Task: estimate the r²SCAN+U result for BeAlCrO4 (space group Pnma).
Answer: site magnetic moment (max.) 2.39 Bohr magnetons, magnetization 0.00 T and lowest energy among non-FM spin configurations, referenced to FM -65 meV per magnetic atom

Q: What does DFT (r2SCAN) give for RbKLaNbO5 (space group P4/nmm)?
A: The net magnetization is 0.00 μB/atom.